Simulation summary

Formula, Symmetry, Case, Functional, Remark, Result
gas-phase reaction AsMe2(tBu) → AsMe2 + tBu, -, -, CCSD(T)//PBE0-D3(BJ), -, BDE_298 249.7 kJ/mol
amorphous InGaZnO4, -, "In atom (bonded to 5 O; 2.91 Å from the defect) at an O vacancy (charge 0; the missing O was bonded to 3 In and 1 Zn; nearest metals In at 1.3 Å, In at 2.1 Å, Zn at 2.2 Å, In at 2.9 Å and Ga at 3.0 Å)", LAK on r2SCAN geometries, "such values missed their lab check, which had only other elements; a learned potential made the glass", ¹¹⁵In quadrupolar coupling constant C_Q -307 MHz
solid InF3, R-3c, etch reaction InF3(s) + H2(g) → InHF2(g) + HF(g), ωB97M-V//r2SCAN+rVV10, only r2SCAN+rVV10 has a lab check's verdict, overall ΔE per removed atom 3.48 eV
bare Cu2O(111), -, "ordered monolayer of the phosphonic acid C12H11O3P (R-PO(OH)2 → RPO3H* + H*, R = biphenyl-4-yl, H* on a surface anion), 4.84 molecules per nm², 3 per cell", rev-vdW-DF2, "a non-stoichiometric surface may be more stable; not every molecule is bonded to the surface; protons moved, so the layer isn't quite the equation's product; includes a rearrangement of the surface", average number of bonds formed with the substrate 0.67 per molecule; average length of the bonds between the molecule's oxygen and surface copper 1.89 Å
the gas-phase addition MoOF4 + N2H4 → Mo(NH2NH)(OH)F4, -, -, CCSD(T)//ωB97X-D3(BJ), "not checked against measurements; its basis overbinds saddles with such heavy atoms, so the barrier is probably too low", enthalpy barrier at 298 K with respect to the free reactants on the singlet potential energy surface 58.7 kJ/mol
cubic platinum dialuminide, Fm-3m, Al-on-Pt antisite (Al_{Pt}), RPBE + defect scattering theory, not checked against measurements; spin-orbit coupling would change it, specific residual resistivity (dilute limit) 3.93 μΩ cm per at.%
polar orthorhombic (Pca21) HfO2 with Al on 6.25% of the cation sites and compensating vacancies on 1.56% of the O sites, -, "(001) film at 0% biaxial strain, one quasi-random Hf30Al2O63 cell, single domain, axis 1 the long one and 3 along the polarization as counted from fluorite", DFT (PBEsol), not checked against measurements, "effective piezoelectric coefficient d33,f of a clamped film along the film normal -4.12 pm/V"
N on O's site in amorphous Ga-Zn oxide (Ga:Zn = 1:2), -, "at an O site originally bonded to Zn at 1.96 Å, Zn at 1.97 Å, Zn at 1.99 Å, Zn at 2.00 Å, Fermi level at the conduction band minimum, against ½N2 and ½O2", HSE06 (relaxed in HSE06), "a learned potential made the glass; not checked against measurements, and a related check on crystals missed; one site in one model", defect formation energy E^f[X^q] for q = +1 6.76 eV; defect formation energy E^f[X^q] for q = 0 4.75 eV; defect formation energy E^f[X^q] for q = -1 3.74 eV